DFT results

## Cu₃TaSe₂S₂ (space group Cmm2, No. 35)
rSCAN results
remark: doubtful: it includes the strain energy of another functional's geometry
mixing enthalpy with respect to P4̄3m Cu₃TaS₄ and P4̄3m Cu₃TaSe₄: -3.405 meV per atom

## Cu₃TaSe₃S (space group R3m, No. 160)
PET-OMat-S (machine-learned potential) results
mixing enthalpy with respect to P4̄3m Cu₃TaS₄ and P4̄3m Cu₃TaSe₄: -2.209 meV per atom